Task: estimate the r2SCAN+U with the gap of HSE06, with independent particles result for Ca4Y2Al7Cr2SiO24 in P1.
Answer: k (film, λ = 365 nm) 0.36 and film n at 365 nm 1.89

Task: estimate the a search for other structures (r2SCAN+rVV10, from learned potentials' guesses) result for orthorhombic La2Sn3Bi3 in Pmmm.
Answer: ΔE from this crystal to the lowest-energy alternative found by structure search -9 meV atom⁻¹

Q: What does r2SCAN give for the monoclinic Ba4Nb25O40(100) surface in P2/m?
A: The surface formation energy is 1.05 J/m².

Task: estimate the r2SCAN result for orthorhombic zinc silicon nitride.
Answer: bulk modulus 214 GPa